Simulation summary

We ran GGA-PBE on a 2D sheet of Bi2Te3 (under an in-plane biaxial strain of +2%) and found that its electron affinity (EA) is 4.78 eV.
We ran BLYP on a 2D sheet of InSb3Te6 (remark: doubtful) and found that its electron affinity (EA) is 4.39 eV.